Calculated properties

| Formula | Symmetry | Theory | Formation energy [eV per atom] |
|---|---|---|---|
| Nb3VNi8 | Immm | PET-OMat-S (machine-learned potential) | -0.22 |
| hexagonal Rh₂Ta | P6₃/mmc | PET-OMat-S (machine-learned potential) | -0.53 |